First-principles data

- gas-phase oxygen transfer Rh(EtCp) + N2O → RhO(EtCp) + N2: ωB97M-V//ωB97X-D3(BJ) (remark: this method missed its lab check on activation energies; spin-contaminated; part of the path wasn't followed, so the barrier may be higher; a far lower saddle may exist) ΔH‡(298 K) from separated reactants on the singlet surface 20.8 kJ/mol